The etch step (*O)2SiF2 + FNO(g) → (*O)SiF3 + *ONO (FNO breaking the Si-O back bond) on α-quartz SiO₂(0001) at a coverage of 9.7 F nm⁻² (1.44 nm² cell) was studied in r2SCAN+rVV10 (remark: charges from the smooth valence density), where its total Bader charge of the atoms that came from the gas (with the products adsorbed) equals -0.50 e.

The etch step (*N)2(*NH)Si(CF3) + HF(g) → (*N)2SiF(CF3) + *NH2 (HF breaking the Si-N back bond (to *NH)) on (0001) face of beta-Si₃N₄ carrying 6.0 NH₂ and 6.0 NH groups per square nanometer (1.50 nm² cell) was studied in r2SCAN+rVV10 (remark: charges from the smooth valence density), where its total Bader charge of the atoms that came from the gas (with the products adsorbed) equals -0.34 e.